Simulation summary

Within MACE-MPA-0 (machine-learned potential), tetragonal Co2Ni2GeSi (P4mm, No. 99) is found to have a single-crystal elastic constant C44 of 45.97 GPa and a Poisson's ratio (Voigt–Reuss–Hill average) of 0.383.